Simulation summary

| Compound | System | Theory | Remark | Shortest bond length W-W [Å] | Longest bond length W-W [Å] | Bond length W-O (to the adsorbate) [Å] | Bond length W-C (to the adsorbate) [Å] |
|---|---|---|---|---|---|---|---|
| bare W(110) | surface W atom (bonded to 10 W, and to O and C of the adsorbate; 0.2 Å above the adsorbate-free surface's top heavy atom) beside intact adsorbed CO2, coverage 0.88 per nm² | r2SCAN+rVV10 | at best metastable, as a reacted form is lower | 2.70 | 3.24 | 2.10 | 2.35 |